Computed values

| crystal | symmetry | case | theory | remark | result |
|---|---|---|---|---|---|
| MgSO4 | Cmcm | N on O's site, site 8g at 0.23 0.46 0.25 | HSE | further charges may be stable | (0/-) acceptor level above the valence band 3.01 eV; (0/-) acceptor level below the conduction band 4.78 eV |
| Co2SeO3F2(0 1 1) surface | #62 | terminated by O over Se | r2SCAN+U | - | shift of the outer O atoms toward the vacuum, relative to the slab midplane -0.06 Å |
| Al2SiO5 | Pnnm | O vacancy, site 4g at 0.08 0.14 0 | DD-RSH-CAM | further charges may be stable | (2+/0) transition level above the valence band 5.24 eV; (2+/0) transition level below the conduction band 4.16 eV |
| Cu2Sr5O8(1 0 0) surface | #139 | terminated by Sr2O2 over Sr2O2, from the bulk band edges | HSE | - | electron affinity (EA) 2.35 eV |
| zincospiroffite (Zn2Te3O8) | - | V_Zn defect | r2SCAN with HSE06 band edges | further charges may be stable | number of unpaired electrons (q = +2) 0.00; number of unpaired electrons (q = 0) 0.00; number of unpaired electrons (q = -1) 1; number of unpaired electrons (q = -2) 0.00 |
| Mg2SiO4 | Fd-3m | (110) surface, ending in half a plane of MgO2 over MgSiO2 | r²SCAN | - | surface formation energy 1.96 J/m^2 |
| BiZnSr2P | #11 | Al_Zn defect, in the growth that favours it most | r2SCAN+rVV10 with HSE06 band edges | - | E_form at the VBM (q = +1) 0.57 eV; E_form at the VBM (q = 0) 1.10 eV |
| FeMoO4 | P2/c | (010) surface, ending in 2 O over Mo | r2SCAN+U | - | local magnetic moment of the topmost Fe atoms 3.35 μB |
| Ga2CuAsSe2 | #119 | Mg_Ga defect, in the growth that favours it most | r2SCAN with HSE06 band edges | - | defect formation energy E^f for a mid-gap Fermi level 0.79 eV |
| zinc-blende indium phosphide | - | C_P–Zn_In center | HSE | - | magnetic moment (q = -1) 1 μB; magnetic moment (q = -2) 0 μB |
| Y3GaO | Cmcm | (001) surface, ending in Y over O and, on the other side, ending in YGa over Y | r²SCAN | - | averaged surface energy E_surf 1.29 J/m^2; average tensile surface stress (τ11 + τ22)/2 1.6 N/m |
| ZnCd3Te4 | #121 | Te_Cd defect, site 4d at 0 0.5 0.25 | r2SCAN+rVV10 with HSE06 band edges | - | number of unpaired electrons (q = +2) 0.00; number of unpaired electrons (q = +1) 1; number of unpaired electrons (q = 0) 0.00; number of unpaired electrons (q = -1) 1; number of unpaired electrons (q = -2) 0.00 |
| Mg2Na14Te9 | #147 | F_Te defect, site 6g at 0.05 0.69 0.66, in the growth that favours it most | r2SCAN+rVV10 with HSE06 band edges | - | E_form at the VBM (q = +1) -0.20 eV |
| BeZn3O4 | #31 | Li_Be defect, in the growth that favours it most | r2SCAN with HSE06 band edges | further charges may be stable | defect formation energy E^f for a mid-gap Fermi level 0.80 eV |
| Zr5C4O(10-110) surface | #166 | terminated by Zr5C4O over Zr5C4O | r²SCAN | - | shift of the outer C atoms toward the vacuum, relative to the slab midplane 0.00 Å; shift of the outer O atoms toward the vacuum, relative to the slab midplane -0.07 Å |
| disilicon dinitride oxide | #36 | C_O defect | HSE | - | (-/2-) double acceptor level above the valence band 4.95 eV; (-/2-) double acceptor level below the conduction band 1.64 eV |